PBE+D3(BJ) predicts that a two-dimensional crystal of Bi2 Sb2 Se1 Te5 (Cm) (1 layer thick) (remark: doubtful) has an EA of 4.40 eV.